r²SCAN predicts that PbHfF6 (space group #67) (remark: has imaginary modes) has a most negative vibrational frequency of the lattice of -29 1/cm and a phonon cutoff frequency of 575 1/cm.
r²SCAN+rVV10 predicts that CsCu2Br3 (space group Cmcm) (remark: has imaginary modes) has a most negative vibrational frequency of the lattice of -45 1/cm, a phonon cutoff frequency of 194 1/cm and an ω_LO,max at Γ of 194 1/cm.
r²SCAN+U predicts that Sr3Mn2ZrO9 (space group #164) (remark: has imaginary modes) has a most negative vibrational frequency of the lattice of -57 1/cm and a phonon cutoff frequency of 841 1/cm.
r²SCAN predicts that SrPr2Sc2O7 (space group #139) (remark: has imaginary modes) has a most negative vibrational frequency of the lattice of -166 1/cm, a phonon cutoff frequency of 790 1/cm and an ω_LO,max at Γ of 734 1/cm.